Simulation summary

clean C54-TiSi2(001) slab, Se atom (in HSe; bonded to H, and to Si and Ti of the surface) of reacted H2Se (split into HSe (on Si and Ti) and H (on Si and Ti)), coverage 0.64 per nm² by PBEsol ΔSCF on r2SCAN+rVV10 geometries (remark: its lab check passed, but had no case like this; the thin slab distorts; the surface is metastable, as it has a lower form; its calibration, in a metal, may not carry over; other products may be lower) -> core-level Se 3d5/2 binding energy (from the Fermi level, calibrated to one measured line) 54.62 eV
pristine TiN (100) facet, Se atom (bonded to 2 H, and to Ti of the surface) of intact adsorbed H2Se, coverage 0.86 per nm² by r2SCAN ΔSCF on r2SCAN+rVV10 geometries (remark: its lab check passed, but had no case like this; its calibration, in a metal, may not carry over) -> core-level Se 3d5/2 binding energy (from the Fermi level, calibrated to one measured line) 56.91 eV